DFT results

AgCu8 (space group P-31m), +1% strain along [1-100], no Poisson relaxation
functional: GGA-PBEsol
energy relative to the unstrained structure: 0.752 meV/atom
uniaxial stress σ (positive in tension): 2.490 GPa

MgB2Te4 (space group I4/m)
functional: SevenNet-l3i5 (machine-learned potential)
remark: without LO-TO splitting
top zone-centre optical mode: 621 1/cm

LiSbO2 (space group P4/nmm)
functional: HSE06+D3
strong-absorption onset (α = 10 μm⁻¹): 1.766 eV
optical reflectivity at a wavelength of 589 nm: 16.76 %
real refractive index (589 nm): 2.361
extinction coefficient at 589 nm: 0.220
real refractive index (193 nm): 1.762
extinction coefficient at 193 nm: 1.394

CdHgSe2 (space group P-4m2)
functional: r²SCAN
incompressibility: 51 GPa

Al5SeS4 (space group Immm)
functional: r²SCAN
theoretical density: 3.196 g cm⁻³
⟨d_NN⟩: 2.547 Å
cell length a: 3.647 Å
b-axis length: 5.221 Å
length of lattice vector c: 18.67 Å
mean bond length between the Al site and its 6 nearest neighbours: 2.611 Å

Mo4PtNi (space group Pm), on the lattice of Ru4PtNi
functional: r²SCAN
⟨d_NN⟩: 2.612 Å
mean bond length between the Mo site and its 12 nearest neighbours: 2.667 Å

AgNi2InSb (space group P3m1)
functional: r²SCAN
elastic tensor component C33: 172.1 GPa
elastic tensor component C44: 51.25 GPa
Voigt-Reuss-Hill Poisson ratio ν_VRH: 0.317
longitudinal acoustic velocity (polycrystalline average): 4.462 km/s
transverse sound velocity v_t of the polycrystalline aggregate: 2.309 km/s
Debye temperature from elastic constants: 299.3 K

Mn3B4 (space group Immm), at a pressure of 16 GPa
functional: GGA-PBEsol
net spin moment: 0.57 μB per atom

Ca3Sn2GeF18 (space group R32), on the lattice of Sr3Sn2GeF18
functional: HSE
strong-absorption onset (α = 10 μm⁻¹): 8.477 eV
optical reflectivity at a wavelength of 589 nm: 2.357 %
real refractive index (589 nm): 1.363
extinction coefficient at 589 nm: 0.000
real refractive index (193 nm): 1.442
extinction coefficient at 193 nm: 0.000

Hf3Ti3GeSi2 (space group P-62m)
functional: HSE
softest optical mode frequency at q = 0 (negative if unstable): 118.1 1/cm

AlO (space group Imm2), -3% biaxial strain parallel to (010)
functional: HSE
longest Al–neighbour distance in the first coordination sphere: 1.788 Å
lattice strain perpendicular to the (010) planes: 2.497 %

Ta2Co3Ag2 (space group R3m)
functional: GGA-PBEsol
volume per atom: 14.5 A^3/atom